trigonal Ba<sub>3</sub>MgNbO<sub>9</sub>Ta (P3m1) by r2SCAN -> occupation n_2p per O atom 5.1, normalized first moment of the occupied O 2p projected density of states about the VBM -1.85 eV
tetragonal BiP<sub>2</sub>Zr<sub>5</sub> (I4/mcm) by r2SCAN -> occupation n_4d per Zr atom 3.2, normalized first moment of the occupied Zr 4d projected density of states about E<sub>F</sub> -1.94 eV, occupation n_6s per Bi atom 1.5, normalized first moment of the occupied Bi 6s projected density of states about E<sub>F</sub> -11.80 eV, occupation n_6p per Bi atom 3.6, normalized first moment of the occupied Bi 6p projected density of states about E<sub>F</sub> -3.50 eV
tetragonal AlCaPt<sub>2</sub>Si (I-4m2) by r2SCAN -> occupation n_5d per Pt atom 9.1, normalized first moment of the occupied Pt 5d projected density of states about E<sub>F</sub> -4.15 eV, occupation n_3p per Al atom 2.2, normalized first moment of the occupied Al 3p projected density of states about E<sub>F</sub> -4.23 eV, occupation n_3p per Si atom 2.9, normalized first moment of the occupied Si 3p projected density of states about E<sub>F</sub> -4.32 eV
Sr2PbSi3O9 (P-1) by r2SCAN -> occupation n_2p per O atom 5.2, normalized first moment of the occupied O 2p projected density of states about the VBM -2.19 eV
Al2GeO5 (Pnnm) by r2SCAN -> occupation n_2p per O atom 5.1, normalized first moment of the occupied O 2p projected density of states about the VBM -2.81 eV
Sc4Ta2In3C3 (C2/c) by r2SCAN -> occupation n_5p per In atom 2.3, normalized first moment of the occupied In 5p projected density of states about E<sub>F</sub> -2.46 eV, occupation n_2p per C atom 3.4, normalized first moment of the occupied C 2p projected density of states about E<sub>F</sub> -3.27 eV
trigonal ordered Ba<sub>0.5</sub>Sr<sub>0.5</sub>PtGa (P-3m1) by r2SCAN -> occupation n_4p per Ga atom 2.4, normalized first moment of the occupied Ga 4p projected density of states about E<sub>F</sub> -2.66 eV
tetragonal As<sub>2</sub>Ni<sub>7</sub>P<sub>2</sub>Si (I4/mmm) by r2SCAN -> occupation n_3d per Ni atom 8.8, normalized first moment of the occupied Ni 3d projected density of states about E<sub>F</sub> -2.56 eV, occupation n_3p per Si atom 3.1, normalized first moment of the occupied Si 3p projected density of states about E<sub>F</sub> -5.27 eV, occupation n_4s per As atom 1.8, normalized first moment of the occupied As 4s projected density of states about E<sub>F</sub> -11.16 eV